clean (100)-oriented TiN surface, Zn atom (bonded to Ti of the surface) of the adsorbed product of the step ZnEt* → Zn* + Et* (earlier: ZnEt2 dissociates at its bond to Et), coverage 0.86 per nm²
functional: r2SCAN+rVV10
remark: the product may have lower forms
bond length Zn-Ti (to the surface): 2.83 Å
height above the adsorbate-free surface's top heavy atom: 2.7 Å